Relaxed structures from a DFT study of interstitial Cu at the P core of the Lomer edge dislocation in GaP (F-43m)

They can include metastable forms and reference structures, such as a clean host or a free molecule. Learned potentials proposed many of the starting structures, and made any amorphous part.

The defect in the dipole's cell (CuGa280P280, charge +1), relaxed in r2SCAN:
561
Lattice="19.1433 -19.3605 -1.9294 19.1434 19.3605 1.9258 0 0 15.4207" pbc="T T T"
Ga 19.18 -17.282 -0.009
P 17.368 -15.862 -0.003
P 21.192 -15.914 -0.004
Ga 19.654 -11.769 -0.003
Ga 23.489 -11.805 -0.003
Ga 15.907 -11.667 -0.002
Ga 12.145 -11.504 -0.001
P 25.489 -10.459 -0.004
P 21.591 -10.388 -0.003
P 10.206 -10.253 -0.001
P 14.076 -10.259 -0.002
P 17.819 -10.336 -0.002
Ga 8.298 -6.414 -0.001
Ga 12.12 -6.413 -0.001
Ga 15.87 -6.309 -0.002
Ga 19.589 -6.222 -0.002
Ga 23.444 -6.211 -0.003
Ga 27.368 -6.131 -0.004
Ga 31.307 -6.132 -0.009
P 10.208 -5.159 -0.001
P 6.462 -5.023 -0.001
P 13.955 -5.023 -0.001
P 17.656 -4.84 -0.002
P 21.466 -4.828 -0.002
P 25.35 -4.773 -0.003
P 33.344 -4.783 -0.018
P 29.343 -4.658 -0.005
Ga 9 -1.188 -0.002
Ga 11.421 -1.19 -0.001
Ga 5.333 -0.788 -0.002
Ga 15.091 -0.791 -0.002
Ga 1.487 -0.704 -0.01
Ga 18.945 -0.716 -0.002
Ga 22.828 -0.671 -0.003
Ga 26.777 -0.574 -0.005
Ga 31.916 -0.569 -0.01
Ga 35.883 -0.634 -0.046
P 18.82 -18.626 1.925
Ga 17.584 -14.501 1.925
Ga 21.398 -14.547 1.925
P 23.406 -13.201 1.925
P 19.543 -13.137 1.925
P 15.835 -12.993 1.926
Ga 10.207 -8.963 1.927
Ga 14.067 -8.966 1.926
Ga 17.821 -8.996 1.926
Ga 21.593 -8.999 1.925
Ga 25.475 -9.03 1.924
Ga 29.333 -9.048 1.922
P 8.273 -7.703 1.927
P 12.141 -7.703 1.926
P 15.946 -7.624 1.926
P 19.687 -7.59 1.925
P 23.526 -7.614 1.925
P 27.409 -7.568 1.923
Ga 10.209 -3.88 1.927
Ga 6.584 -3.716 1.926
Ga 13.838 -3.715 1.926
Ga 17.464 -3.484 1.926
Ga 21.281 -3.454 1.925
Ga 25.213 -3.375 1.924
Ga 33.406 -3.388 1.89
Ga 29.323 -3.226 1.92
P 8.454 -2.425 1.927
P 11.964 -2.428 1.927
P 4.927 -2.125 1.927
P 15.496 -2.128 1.926
P 19.283 -2.065 1.926
P 23.14 -2.034 1.925
P 35.566 -2.015 1.923
P 27.143 -1.928 1.924
P 31.531 -1.916 1.925
Ga 7.863 1.833 1.926
Ga 12.558 1.829 1.926
Ga 3.893 2.018 1.924
Ga 16.53 2.01 1.926
Ga 20.389 2.057 1.925
Ga 24.175 2.118 1.925
Ga 34.53 2.132 1.923
Ga 27.7 2.575 1.925
Ga 31 2.578 1.923
P 10.207 2.983 1.926
P 5.992 3.331 1.926
P 14.426 3.329 1.926
P 18.375 3.439 1.926
P 22.193 3.49 1.926
P 25.757 3.77 1.925
P 32.942 3.775 1.924
P 29.35 4.121 1.925
Ga 8.262 7.41 1.925
Ga 12.142 7.409 1.925
Ga 16.065 7.549 1.926
Ga 19.905 7.584 1.925
Ga 23.652 7.689 1.925
Ga 27.413 7.855 1.925
P 10.203 8.876 1.923
P 14.064 8.899 1.923
P 17.966 8.967 1.924
P 21.738 9.023 1.925
P 25.48 9.1 1.925
Ga 16.113 13.149 1.919
Ga 19.976 13.139 1.921
Ga 23.692 13.05 1.924
P 18.093 14.532 1.917
P 21.906 14.522 1.924
P 16.026 11.735 3.838
P 12.13 11.783 3.843
P 19.866 11.767 3.847
Ga 18.323 15.927 3.814
Ga 22.11 15.879 3.848
Ga 19.18 -17.283 3.859
P 17.368 -15.863 3.854
P 21.192 -15.914 3.855
Ga 19.654 -11.769 3.854
Ga 23.489 -11.806 3.853
Ga 15.907 -11.667 3.854
Ga 12.145 -11.504 3.854
P 25.488 -10.459 3.853
P 21.591 -10.388 3.853
P 10.206 -10.253 3.854
P 14.076 -10.259 3.854
P 17.819 -10.336 3.854
Ga 8.296 -6.414 3.854
Ga 12.119 -6.413 3.854
Ga 15.87 -6.309 3.854
Ga 19.588 -6.222 3.853
Ga 23.44 -6.212 3.853
Ga 31.233 -6.182 3.854
Ga 27.355 -6.137 3.852
P 10.207 -5.159 3.854
P 6.46 -5.022 3.855
P 13.954 -5.023 3.854
P 17.655 -4.84 3.853
P 21.464 -4.828 3.853
P 25.345 -4.772 3.853
P 33.303 -4.813 3.853
P 29.326 -4.656 3.852
Ga 9.001 -1.188 3.854
Ga 11.422 -1.19 3.854
Ga 5.336 -0.789 3.855
Ga 15.091 -0.791 3.854
Ga 1.494 -0.7 3.853
Ga 18.945 -0.716 3.853
Ga 22.828 -0.671 3.853
Ga 26.777 -0.574 3.853
Ga 31.92 -0.567 3.852
Ga 35.906 -0.598 3.852
P 7.431 0.517 3.854
P 12.99 0.515 3.854
P 3.533 0.672 3.855
P 16.896 0.665 3.853
P 20.77 0.711 3.853
P 24.656 0.783 3.853
P 34.043 0.795 3.851
P 28.23 1.292 3.852
P 30.472 1.298 3.852
Ga 10.205 4.447 3.854
Ga 6.15 4.714 3.854
Ga 14.263 4.71 3.854
Ga 18.163 4.804 3.853
Ga 21.977 4.85 3.853
Ga 25.659 5.092 3.853
Ga 33.042 5.097 3.852
Ga 29.351 5.369 3.852
P 8.245 5.967 3.854
P 12.166 5.966 3.853
P 16.152 6.156 3.853
P 20.016 6.218 3.853
P 23.722 6.365 3.853
P 27.417 6.572 3.853
P 31.283 6.574 3.852
Ga 14.066 10.32 3.853
Ga 17.965 10.349 3.852
Ga 21.74 10.36 3.853
Ga 25.492 10.392 3.853
P 23.612 11.736 3.852
P 20.3 17.312 3.851
P 18.801 -18.641 5.782
Ga 17.584 -14.501 5.782
Ga 21.398 -14.547 5.783
P 23.406 -13.201 5.781
P 19.543 -13.138 5.781
P 15.835 -12.992 5.782
Ga 10.207 -8.963 5.782
Ga 14.067 -8.966 5.781
Ga 17.821 -8.996 5.781
Ga 21.593 -8.999 5.781
Ga 25.475 -9.03 5.781
Ga 29.333 -9.049 5.784
P 8.273 -7.703 5.782
P 12.14 -7.703 5.781
P 15.946 -7.624 5.781
P 19.687 -7.59 5.781
P 23.526 -7.614 5.781
P 27.409 -7.568 5.782
Ga 10.209 -3.88 5.782
Ga 6.583 -3.715 5.783
Ga 13.838 -3.715 5.782
Ga 17.464 -3.483 5.781
Ga 21.281 -3.454 5.781
Ga 25.213 -3.375 5.781
Ga 33.404 -3.385 5.818
Ga 29.321 -3.229 5.785
P 8.454 -2.425 5.782
P 11.964 -2.428 5.782
P 4.926 -2.125 5.783
P 15.496 -2.128 5.781
P 19.283 -2.065 5.781
P 23.14 -2.034 5.781
P 35.566 -2.013 5.783
P 27.143 -1.928 5.781
P 31.528 -1.916 5.78
Ga 7.863 1.833 5.783
Ga 12.558 1.829 5.782
Ga 3.893 2.018 5.785
Ga 16.53 2.01 5.781
Ga 20.389 2.057 5.781
Ga 24.175 2.117 5.781
Ga 34.531 2.131 5.78
Ga 27.7 2.575 5.78
Ga 31 2.578 5.782
P 10.207 2.983 5.782
P 5.992 3.331 5.782
P 14.426 3.329 5.782
P 18.375 3.439 5.781
P 22.193 3.49 5.781
P 25.757 3.77 5.78
P 32.942 3.774 5.78
P 29.35 4.121 5.78
Ga 8.261 7.41 5.782
Ga 12.14 7.407 5.782
Ga 16.065 7.547 5.782
Ga 19.906 7.583 5.781
Ga 23.652 7.689 5.78
Ga 27.413 7.855 5.78
P 10.202 8.876 5.782
P 14.064 8.897 5.782
P 17.965 8.967 5.782
P 21.738 9.023 5.781
P 25.48 9.1 5.78
Ga 23.692 13.048 5.78
Ga 16.098 13.086 5.781
Ga 20.005 13.108 5.782
P 18.11 14.543 5.782
P 21.904 14.526 5.781
Cu 16.119 15.907 5.791
Ga 19.175 -17.291 7.714
P 17.367 -15.865 7.709
P 21.188 -15.917 7.709
Ga 19.654 -11.769 7.709
Ga 23.49 -11.805 7.709
Ga 15.907 -11.667 7.709
Ga 12.145 -11.504 7.709
P 25.489 -10.459 7.709
P 21.591 -10.388 7.708
P 10.206 -10.253 7.709
P 14.076 -10.259 7.709
P 17.819 -10.336 7.709
Ga 8.298 -6.414 7.71
Ga 12.12 -6.413 7.709
Ga 15.87 -6.309 7.709
Ga 19.589 -6.222 7.708
Ga 23.444 -6.211 7.708
Ga 27.367 -6.132 7.709
Ga 31.305 -6.132 7.714
P 10.208 -5.159 7.71
P 6.462 -5.022 7.71
P 13.955 -5.023 7.709
P 17.656 -4.84 7.708
P 21.466 -4.828 7.708
P 25.35 -4.772 7.708
P 33.343 -4.784 7.723
P 29.342 -4.658 7.711
Ga 9 -1.188 7.71
Ga 11.421 -1.19 7.71
Ga 5.333 -0.788 7.712
Ga 15.091 -0.791 7.709
Ga 1.486 -0.705 7.72
Ga 18.945 -0.716 7.709
Ga 22.828 -0.671 7.709
Ga 26.777 -0.574 7.71
Ga 31.915 -0.57 7.715
P 7.429 0.516 7.71
P 12.99 0.515 7.709
P 3.528 0.67 7.712
P 16.896 0.665 7.709
P 20.77 0.711 7.709
P 24.656 0.783 7.709
P 34.043 0.791 7.704
P 28.229 1.293 7.708
P 30.469 1.297 7.708
Ga 10.205 4.447 7.71
Ga 6.15 4.714 7.711
Ga 14.263 4.71 7.709
Ga 18.163 4.804 7.709
Ga 21.977 4.85 7.709
Ga 25.659 5.092 7.708
Ga 33.042 5.097 7.708
Ga 29.35 5.369 7.708
P 8.245 5.967 7.71
P 12.166 5.966 7.71
P 16.152 6.156 7.71
P 20.016 6.218 7.709
P 23.721 6.365 7.708
P 27.417 6.572 7.708
P 31.282 6.574 7.707
Ga 14.066 10.32 7.71
Ga 17.964 10.349 7.711
Ga 21.741 10.359 7.709
Ga 25.492 10.392 7.708
P 16.026 11.735 7.724
P 23.612 11.736 7.709
P 12.129 11.782 7.721
P 19.867 11.766 7.716
Ga 18.324 15.927 7.75
Ga 22.11 15.877 7.714
P 20.301 17.312 7.709
Ga 35.882 -0.633 7.753
P 18.794 -18.645 9.636
Ga 17.584 -14.502 9.636
Ga 21.397 -14.548 9.636
P 23.406 -13.201 9.636
P 19.543 -13.138 9.636
P 15.835 -12.993 9.636
Ga 10.208 -8.962 9.637
Ga 14.067 -8.965 9.636
Ga 17.822 -8.995 9.636
Ga 21.595 -8.998 9.636
Ga 25.479 -9.028 9.636
Ga 29.343 -9.039 9.637
P 8.273 -7.703 9.637
P 12.141 -7.703 9.637
P 15.946 -7.624 9.636
P 19.688 -7.59 9.636
P 23.528 -7.614 9.636
P 27.413 -7.566 9.637
Ga 10.208 -3.88 9.637
Ga 6.581 -3.715 9.638
Ga 13.838 -3.715 9.637
Ga 17.464 -3.483 9.636
Ga 21.282 -3.453 9.636
Ga 25.217 -3.374 9.636
Ga 33.472 -3.367 9.642
Ga 29.338 -3.223 9.638
P 8.453 -2.425 9.637
P 11.964 -2.428 9.637
P 4.923 -2.126 9.638
P 15.497 -2.128 9.636
P 19.284 -2.065 9.636
P 23.142 -2.034 9.636
P 35.562 -2.037 9.64
P 27.148 -1.929 9.636
P 31.546 -1.926 9.637
Ga 7.862 1.833 9.638
Ga 12.558 1.829 9.637
Ga 3.891 2.017 9.64
Ga 16.53 2.01 9.636
Ga 20.389 2.057 9.636
Ga 24.174 2.118 9.636
Ga 34.529 2.127 9.637
Ga 27.7 2.575 9.636
Ga 30.999 2.578 9.637
P 10.207 2.983 9.637
P 5.992 3.331 9.638
P 14.426 3.329 9.637
P 18.374 3.439 9.637
P 22.193 3.49 9.636
P 25.757 3.77 9.636
P 32.942 3.773 9.635
P 29.349 4.122 9.635
Ga 8.262 7.41 9.639
Ga 12.142 7.408 9.638
Ga 16.065 7.549 9.638
Ga 19.905 7.584 9.637
Ga 23.652 7.689 9.636
Ga 27.412 7.855 9.635
P 10.203 8.875 9.641
P 14.064 8.899 9.64
P 17.966 8.967 9.64
P 21.738 9.023 9.637
P 25.48 9.1 9.636
Ga 23.692 13.05 9.637
Ga 16.112 13.148 9.643
Ga 19.976 13.138 9.642
P 18.093 14.53 9.645
P 21.906 14.521 9.638
Ga 19.175 -17.291 11.558
P 17.367 -15.865 11.563
P 21.188 -15.917 11.562
Ga 19.655 -11.769 11.563
Ga 23.491 -11.804 11.563
Ga 15.907 -11.666 11.564
Ga 12.145 -11.504 11.564
P 25.49 -10.458 11.563
P 21.592 -10.388 11.563
P 10.206 -10.253 11.564
P 14.076 -10.259 11.564
P 17.819 -10.335 11.564
Ga 8.297 -6.413 11.565
Ga 12.12 -6.413 11.564
Ga 15.871 -6.309 11.564
Ga 19.59 -6.222 11.563
Ga 23.445 -6.21 11.563
Ga 27.372 -6.129 11.563
Ga 31.316 -6.126 11.563
P 10.208 -5.159 11.565
P 6.462 -5.023 11.565
P 13.955 -5.023 11.564
P 17.656 -4.84 11.564
P 21.467 -4.828 11.563
P 25.352 -4.772 11.563
P 33.346 -4.772 11.563
P 29.346 -4.657 11.563
Ga 8.999 -1.188 11.564
Ga 11.42 -1.189 11.565
Ga 5.331 -0.788 11.565
Ga 15.09 -0.791 11.564
Ga 1.478 -0.708 11.565
Ga 18.945 -0.716 11.564
Ga 22.828 -0.671 11.563
Ga 35.879 -0.659 11.563
Ga 26.778 -0.574 11.563
Ga 31.92 -0.57 11.563
P 7.428 0.516 11.565
P 12.99 0.515 11.564
P 3.525 0.668 11.565
P 16.896 0.665 11.564
P 20.77 0.711 11.564
P 24.656 0.783 11.564
P 34.048 0.787 11.562
P 28.229 1.293 11.563
P 30.47 1.295 11.563
Ga 10.206 4.448 11.565
Ga 6.15 4.714 11.565
Ga 14.264 4.711 11.565
Ga 18.163 4.805 11.564
Ga 21.977 4.85 11.564
Ga 25.659 5.093 11.563
Ga 33.042 5.096 11.562
Ga 29.35 5.369 11.563
P 8.246 5.967 11.566
P 12.166 5.967 11.565
P 16.152 6.157 11.565
P 20.016 6.219 11.565
P 23.721 6.365 11.563
P 27.417 6.572 11.563
P 31.283 6.573 11.562
Ga 14.071 10.332 11.565
Ga 17.964 10.359 11.565
Ga 21.739 10.362 11.564
Ga 25.492 10.393 11.564
P 16.029 11.746 11.567
P 23.613 11.735 11.564
P 12.137 11.794 11.568
P 19.87 11.769 11.565
Ga 18.285 15.913 11.57
Ga 22.102 15.879 11.566
P 20.281 17.298 11.565
P 18.802 -18.641 13.49
Ga 17.583 -14.501 13.489
Ga 21.398 -14.547 13.488
P 23.407 -13.201 13.49
P 19.543 -13.138 13.49
P 15.835 -12.992 13.491
Ga 10.208 -8.963 13.492
Ga 14.067 -8.966 13.491
Ga 17.822 -8.995 13.491
Ga 21.595 -8.998 13.49
Ga 25.479 -9.028 13.49
Ga 29.344 -9.039 13.489
P 8.273 -7.703 13.492
P 12.141 -7.703 13.492
P 15.946 -7.624 13.492
P 19.688 -7.59 13.491
P 23.528 -7.614 13.49
P 27.413 -7.566 13.49
Ga 10.208 -3.88 13.492
Ga 6.581 -3.715 13.492
Ga 13.838 -3.715 13.492
Ga 17.464 -3.483 13.491
Ga 21.282 -3.453 13.491
Ga 25.217 -3.374 13.49
Ga 33.473 -3.367 13.484
Ga 29.338 -3.223 13.488
P 8.453 -2.425 13.492
P 11.964 -2.428 13.492
P 4.923 -2.126 13.492
P 15.497 -2.128 13.491
P 19.284 -2.065 13.491
P 23.142 -2.034 13.491
P 35.562 -2.036 13.486
P 27.148 -1.928 13.49
P 31.547 -1.926 13.489
Ga 7.862 1.833 13.492
Ga 12.558 1.829 13.492
Ga 3.892 2.017 13.49
Ga 16.53 2.011 13.491
Ga 20.389 2.057 13.491
Ga 24.174 2.118 13.491
Ga 34.53 2.127 13.486
Ga 27.7 2.576 13.49
Ga 31 2.578 13.489
P 10.207 2.983 13.492
P 5.992 3.331 13.492
P 14.426 3.329 13.492
P 18.374 3.439 13.492
P 22.193 3.49 13.491
P 25.757 3.771 13.491
P 32.943 3.773 13.49
P 29.349 4.122 13.49
Ga 8.264 7.413 13.492
Ga 12.144 7.412 13.492
Ga 16.066 7.553 13.492
Ga 19.905 7.586 13.492
Ga 23.652 7.689 13.491
Ga 27.412 7.855 13.491
P 10.205 8.879 13.492
P 14.065 8.902 13.492
P 17.966 8.971 13.492
P 21.739 9.023 13.491
P 25.481 9.1 13.491
Ga 19.973 13.139 13.492
Ga 23.691 13.051 13.491
Ga 16.111 13.154 13.492
P 18.094 14.533 13.491
P 21.904 14.521 13.491
P 7.429 0.516 15.42
P 12.99 0.515 15.419
P 3.529 0.671 15.418
P 16.896 0.665 15.419
P 20.77 0.711 15.419
P 24.655 0.783 15.419
P 34.045 0.791 15.42
P 28.229 1.293 15.418
P 30.469 1.297 15.417
Ga 10.206 4.448 15.419
Ga 6.15 4.714 15.419
Ga 14.264 4.711 15.419
Ga 18.163 4.805 15.419
Ga 21.977 4.85 15.419
Ga 25.659 5.093 15.418
Ga 33.042 5.098 15.416
Ga 29.35 5.369 15.418
P 8.246 5.967 15.419
P 12.166 5.967 15.419
P 16.152 6.157 15.419
P 20.016 6.219 15.418
P 23.721 6.365 15.419
P 27.417 6.572 15.418
P 31.282 6.574 15.417
Ga 14.071 10.333 15.419
Ga 17.964 10.359 15.419
Ga 21.739 10.362 15.418
Ga 25.492 10.393 15.418
P 16.029 11.746 15.417
P 23.613 11.736 15.418
P 12.137 11.794 15.417
P 19.87 11.769 15.418
Ga 18.285 15.912 15.412
Ga 22.102 15.88 15.417
P 20.281 17.299 15.417
